Simulation summary

the gas-phase ion-pair formation e⁻ + BeF → Be⁺ + F⁻ + e⁻ by CCSD(T)//ωB97X-D3(BJ) (remark: not checked against measurements) -> thermochemical threshold at 0 K 11.74 eV
1T-PtSe₂ (monolayer, free-standing), defect: Au adatom by r2SCAN+rVV10 + SOC (remark: depends on the cell's size; such values missed their lab check) -> acceptor ionization energy (0/-) 1.11 eV, trap depth Ec − Et (0/-) 0.28 eV, ε(0/-1) − E_vac -4.64 eV